formula  case  functional  remark  formation energy sensitivity to equibiaxial tensile strain in the (001) plane for the defect with charge 0, ∂E_form/∂ε [meV/%]  slope of defect formation energy vs. axial tensile strain, uniaxial stress in the [100] direction, q = 0 [meV/%]
m-HfO2  tin-yttrium pair (Sn_Hf–Y_Hf), lowest-energy structure taken separately for each charge  DD-r2SCAN  the supercell may bias an open shell's anisotropy; not checked against measurements  -104  -35